Computed values

manganese(II) metasilicate clinopyroxene
functional: r2SCAN+U
mh* along b: 17 m₀
hole effective mass mh* at 3° from [001]: 24 m₀
effective hole mass along a direction tilted 3° from the normal to the b–c plane: 34 m₀

CaY3Pt4 [I4/mmm, no. 139]
functional: DFT-r2SCAN
imaginary part of the interband dielectric function at 3 eV: 6.2
imaginary part of the interband dielectric function at 5 eV: 11

Rh4Si3Sb [Pm, no. 6]
functional: DFT-r2SCAN
CIELAB lightness: 75
colour parameter a*: 0.00
b*: -1
CIELAB chroma C*: 1

strontium zincate (SrZnO2) [I-42d, no. 122]
functional: DFT-r2SCAN
nearest-neighbour bond length d(Zn–O): 1.98 Å
nearest-neighbour bond length d(Sr–O): 2.45 Å

K2(BF4)F2 [Cm, no. 8]
functional: DFT-r2SCAN
magnetic moment: 0.0 Bohr magnetons per atom

MgGaAl14 [Amm2]
functional: DFT-r2SCAN
volume: 16 Å3/atom

Ca4BiSbO [I4mm]
functional: r2SCAN + SOC
r²SCAN bandgap including SOC: 0.84 eV

Cr2Fe3Al3 [Immm, no. 71]
functional: DFT-r2SCAN
intraband plasma frequency: 2.33 eV
rms Fermi velocity ⟨v_F²⟩^(1/2): 2.22 ×10⁵ m/s
λ × ρ0: 21.5 ×10⁻¹⁶ Ω m²
lowest Drude plasma frequency: 1.19 eV
ωp,max: 3.04 eV
electrical resistivity times electron mean free path (ρ·λ) for transport along the best axis: 12.7 ×10⁻¹⁶ Ω m²